First-principles data

PbSn3S4 (space group R-3m), at 6 GPa by DFT-LDA → V/N 22 Å3/atom
WRuO5 (space group Amm2) by GGA-PBE → formation energy -1.6 eV/atom
SnSSe (space group R3m), uniaxial [1-100] strain of -1.6% by SevenNet-0 (machine-learned potential) → V/N 26 Å3/atom
β1-AlCu3 by EAM (force field) → V/N 11 Å3/atom